First-principles data

Compound	Space group	Functional	Volume [Å³ per atom]
CsTl(NO3)2	R3m	r²SCAN	18.7
K<sub>4</sub>MgMoN<sub>4</sub>	Pban	GGA-PBEsol	18.3
AlB<sub>2</sub>GaMo<sub>2</sub>	Amm2	r²SCAN	11.5
half-Heusler MgPdSb	F-43m	r²SCAN+rVV10	20.6